Calculated properties

Formula  System  Theory  Remark  Axial ⁹¹Zr hyperfine coupling b (A∥ = a + 2b) [MHz]
monoclinic zirconium dioxide  O vacancy next to the O vacancy (V_O–V_O), charge +1, spin 1/2, on the O site with 4 Zr at a mean 2.21 Å and the O site with 3 Zr at a mean 2.09 Å, about C1 symmetry, nucleus: Zr with 6 O at 2.03 to 2.26 Å, with the most spin  DD-PBE0 on HSE06 geometries  hardly checked against measurements for such a metal; the orbital term is left out, and may be large; the isotropic part lacks core polarization  -12.9